Computed values

Formula & Symmetry & Theory & Remark & Electron self-trapping energy [eV] & Self-trapping energy of a metal- or metalloid-centered electron polaron [eV] \\
\hline
Na$_4$O$_4$Ti & P$\bar{1}$, no. 2 & r²SCAN & no self-trapped carrier was found & 0.00 & 0.00 \\